{"compound": "gas-phase reaction Si(OiPr)4 + HF → SiF(OiPr)3 + iPrOH", "method": "PBE0-D3(BJ)", "remark": "not checked against measurements", "reaction enthalpy ΔH_r at T = 298 K [kJ/mol]": -29.8, "ΔrS(298 K, 1 bar) [J/(mol K)]": 60}
{"compound": "Ru(chd) adsorbed on Ru(0001) precovered with 1.9 C6H6 per nm²", "system": "1.59 nm² cell, chd: 1,3-cyclohexadiene", "method": "r²SCAN+rVV10//rev-vdW-DF2", "remark": "the same calculation in rev-vdW-DF2 missed its lab check on clean surfaces", "E_form (ref. Ru(s), CH4(g), H2(g)) [eV]": 6.60}